Simulation summary

Compound  System  Method  Remark  Elastic constant C44 [GPa]  Elastic constant C55 [GPa]  Elastic constant C66 [GPa]
polar orthorhombic (Pca21) HfO2 with Ce on 6.25% of the cation sites  (001) film at -3% biaxial strain, one quasi-random Hf30Ce2O64 cell, single domain, axis 1 the long one and 3 along the polarization as counted from fluorite  r²SCAN+rVV10  not checked against measurements  101  110  160
Sc-doped polar orthorhombic Hf₀.₅Zr₀.₅O₂ (Pca2₁) with Sc on 12.5% of cation sites and charge-compensating vacancies on 3.12% of O sites  (001) film, 0% biaxial strain, Hf₁₄Zr₁₄Sc₄O₆₂ SQS cell, single domain, axis 1 = long axis, axis 3 ∥ P (fluorite reference)  LDA  not checked against measurements; the polar phase is strongly distorted  66  58  93
polar orthorhombic (Pca2_1) HfO₂, Zr on 75% of cation sites, dopants filling adjacent cation planes in turn, planes normal to the polar phase's c axis  mechanically free, Zr₂₄Hf₈O₆₄ cell, monodomain, long axis as 1, polarization as 3, sign of P taken from the fluorite reference  r2SCAN  not checked against measurements  89  87  126
polar orthorhombic (Pca21) ZrO2 with Y on 6.25% of the cation sites and compensating vacancies on 1.56% of the O sites  (111) film at -2% biaxial strain, one quasi-random Zr30Y2O63 cell, single domain, axis 1 the long one and 3 along the polarization as counted from fluorite  PBEsol  not checked against measurements  77  78  113
polar orthorhombic (Pca21) HfO2 with Si on 6.25% of the cation sites  stress-free, one quasi-random Hf30Si2O64 cell, single domain, axis 1 the long one and 3 along the polarization as counted from fluorite  LDA  not checked against measurements  85  63  109
ferroelectric orthorhombic (Pca2_1) Hf₀.₇₅Zr₀.₂₅O₂ with 6.25% uncompensated oxygen vacancies (per O site)  no applied stress, random alloy modelled by one Hf₂₄Zr₈O₆₀ SQS, single-domain, axis convention: 1 the longest axis, 3 parallel to P on the fluorite-referenced branch  PBEsol  not checked against measurements  84  87  125
Nd-doped polar orthorhombic HfO₂ (Pca2₁) with Nd on 6.25% of cation sites and charge-compensating vacancies on 1.56% of O sites  (001) film, +2% biaxial strain, Hf₃₀Nd₂O₆₃ SQS cell, single domain, axis 1 = long axis, axis 3 ∥ P (fluorite reference)  r2SCAN  not checked against measurements  83  47  91
polar Pca2₁ phase of HfO₂ with 3.12 cat.% C  no applied stress, random alloy modelled by one Hf₃₁CO₆₄ SQS, single-domain, axis convention: 1 the longest axis, 3 parallel to P on the fluorite-referenced branch  PBEsol  not checked against measurements  83  84  120
polar orthorhombic (Pca21) ZrO2 with Mg on 3.12% of the cation sites and compensating vacancies on 1.56% of the O sites  (001) film at -1% biaxial strain, one quasi-random Zr31MgO63 cell, single domain, axis 1 the long one and 3 along the polarization as counted from fluorite  LDA  not checked against measurements  81  88  126
polar orthorhombic HfO₂ containing Zr on 25% of the cation sites in a planar arrangement, adjacent cation planes normal to the a axis being filled in turn  mechanically free, Hf₂₄Zr₈O₆₄ cell, monodomain, long axis as 1, polarization as 3, sign of P taken from the fluorite reference  PBEsol  not checked against measurements  89  91  131
Pca2_1 HfO₂:Y with 6.25% Y on the cation sublattice and 1.56% compensating plus 3.12% uncompensated V_O on the O sublattice  no applied stress, random alloy modelled by one Hf₃₀Y₂O₆₁ SQS, single-domain, axis convention: 1 the longest axis, 3 parallel to P on the fluorite-referenced branch  HSE06  not checked against measurements; an electronic state is unsure  93  80  120
polar orthorhombic (Pca21) HfO2 with N on 1.56% of the anion sites and F on 1.56% of the anion sites  mechanically free, Hf₃₂O₆₂NF cell, monodomain, long axis as 1, polarization as 3, sign of P taken from the fluorite reference  HSE06  not checked against measurements  98  91  133
In-doped polar orthorhombic ZrO₂ (Pca2₁) with In on 6.25% of cation sites and charge-compensating vacancies on 1.56% of O sites  (001) film, +2% biaxial strain, Zr₃₀In₂O₆₃ SQS cell, single domain, axis 1 = long axis, axis 3 ∥ P (fluorite reference)  r²SCAN+rVV10  not checked against measurements  76  62  90
polar Pca2₁ phase of ZrO₂ with 6.25 cat.% Si  (111) film, -2% biaxial strain, Zr₃₀Si₂O₆₄ SQS cell, single domain, axis 1 = long axis, axis 3 ∥ P (fluorite reference)  r2SCAN  not checked against measurements; the polar phase is strongly distorted  68  24  76
Y-doped polar orthorhombic HfO₂ (Pca2₁) with Y on 6.25% of cation sites and charge-compensating vacancies on 1.56% of O sites  (001) film, -3% biaxial strain, Hf₃₀Y₂O₆₃ SQS cell, single domain, axis 1 = long axis, axis 3 ∥ P (fluorite reference)  LDA  not checked against measurements  93  100  147
Gd-doped polar orthorhombic Hf₀.₅Zr₀.₅O₂ (Pca2₁) with Gd on 6.25% of cation sites and charge-compensating vacancies on 1.56% of O sites  (111) film, -3% biaxial strain, Hf₁₅Zr₁₅Gd₂O₆₃ SQS cell, single domain, axis 1 = long axis, axis 3 ∥ P (fluorite reference)  PBEsol  not checked against measurements  78  75  115
La-doped polar orthorhombic HfO₂ (Pca2₁) with La on 18.8% of cation sites and charge-compensating vacancies on 4.69% of O sites  no applied stress, random alloy modelled by one Hf₂₆La₆O₆₁ SQS, single-domain, axis convention: 1 the longest axis, 3 parallel to P on the fluorite-referenced branch  LDA  not checked against measurements; the polar phase is strongly distorted  80  74  76
polar orthorhombic (Pca21) Hf0.5Zr0.5O2 with La on 12.5% of the cation sites and compensating vacancies on 3.12% of the O sites  (001) film at 0% biaxial strain, one quasi-random Hf14Zr14La4O62 cell, single domain, axis 1 the long one and 3 along the polarization as counted from fluorite  LDA  not checked against measurements; the polar phase is strongly distorted  68  61  79
polar Pca2₁ phase of HfO₂ with 6.25 cat.% Sn  no applied stress, random alloy modelled by one Hf₃₀Sn₂O₆₄ SQS, single-domain, axis convention: 1 the longest axis, 3 parallel to P on the fluorite-referenced branch  LDA  not checked against measurements  96  97  141
HfO₂ (Pca2₁)  ε_biax = 0%, (101) film, monodomain, axes: 1 long, 3 along P (P = 0 in fluorite)  r2SCAN  not checked against measurements  98  94  138
Al-doped polar orthorhombic Hf₀.₅Zr₀.₅O₂ (Pca2₁) with Al on 6.25% of cation sites and charge-compensating vacancies on 1.56% of O sites  (001) film, -1% biaxial strain, Hf₁₅Zr₁₅Al₂O₆₃ SQS cell, single domain, axis 1 = long axis, axis 3 ∥ P (fluorite reference)  r²SCAN+rVV10  not checked against measurements  72  67  114
polar orthorhombic (Pca21) HfO2 with Nd on 12.5% of the cation sites and compensating vacancies on 3.12% of the O sites  stress-free, one quasi-random Hf28Nd4O62 cell, single domain, axis 1 the long one and 3 along the polarization as counted from fluorite  LDA  not checked against measurements; the polar phase is strongly distorted  78  72  91
ferroelectric orthorhombic (Pca2_1) Hf₀.₂₅Zr₀.₇₅O₂ with 1.56% uncompensated oxygen vacancies (per O site)  no applied stress, random alloy modelled by one Zr₂₄Hf₈O₆₃ SQS, single-domain, axis convention: 1 the longest axis, 3 parallel to P on the fluorite-referenced branch  r²SCAN+rVV10  not checked against measurements  90  93  131
polar orthorhombic (Pca21) Hf0.5Zr0.5O2 with Sr on 6.25% of the cation sites and compensating vacancies on 3.12% of the O sites  (001) film at -2% biaxial strain, one quasi-random Hf15Zr15Sr2O62 cell, single domain, axis 1 the long one and 3 along the polarization as counted from fluorite  LDA  not checked against measurements  88  87  118
Hf₀.₅Zr₀.₅O₂ (Pca2₁)  (111) film, +1% biaxial strain, Hf₁₆Zr₁₆O₆₄ SQS cell, single domain, axis 1 = long axis, axis 3 ∥ P (fluorite reference)  r2SCAN  not checked against measurements  89  80  121
polar orthorhombic (Pca21) HfO2 with Ti on 18.8% of the cation sites  stress-free, one quasi-random Hf26Ti6O64 cell, single domain, axis 1 the long one and 3 along the polarization as counted from fluorite  r2SCAN  not checked against measurements  83  50  113
Sm-doped polar orthorhombic ZrO₂ (Pca2₁) with Sm on 6.25% of cation sites and charge-compensating vacancies on 1.56% of O sites  no applied stress, random alloy modelled by one Zr₃₀Sm₂O₆₃ SQS, single-domain, axis convention: 1 the longest axis, 3 parallel to P on the fluorite-referenced branch  r²SCAN+rVV10  not checked against measurements  82  76  109
ZrO₂ (polar orthorhombic, No. 29) doped with Lu and Ta on 6.25% and 6.25% of the cation sites respectively  no applied stress, random alloy modelled by one Zr₂₈Lu₂Ta₂O₆₄ SQS, single-domain, axis convention: 1 the longest axis, 3 parallel to P on the fluorite-referenced branch  r2SCAN  not checked against measurements  85  82  120
Al/F co-substituted polar orthorhombic HfO₂, Al at 12.5% of the cation sublattice and F at 6.25% of the anion sublattice  no applied stress, random alloy modelled by one Hf₂₈Al₄O₆₀F₄ SQS, single-domain, axis convention: 1 the longest axis, 3 parallel to P on the fluorite-referenced branch  r2SCAN  not checked against measurements; a more distorted form of the stress-free polar phase is lower  82  47  97
ferroelectric orthorhombic (Pca2_1) ZrO₂ with 3.12% uncompensated oxygen vacancies (per O site)  (001) thin film biaxially strained by +2%, Zr₃₂O₆₂ simulation cell, single-domain state, x_1 along the long axis, x_3 along P measured from fluorite  LDA  not checked against measurements  83  84  114
Hf₀.₂₅Zr₀.₇₅O₂ (Pca2₁)  no applied stress, random alloy modelled by one Zr₂₄Hf₈O₆₄ SQS, single-domain, axis convention: 1 the longest axis, 3 parallel to P on the fluorite-referenced branch  r2SCAN  not checked against measurements  89  87  126
ZrO₂ (polar orthorhombic, No. 29) doped with Ba and Nb on 3.12% and 6.25% of the cation sites respectively  no applied stress, random alloy modelled by one Zr₂₉Nb₂BaO₆₄ SQS, single-domain, axis convention: 1 the longest axis, 3 parallel to P on the fluorite-referenced branch  r²SCAN+rVV10  not checked against measurements  82  83  116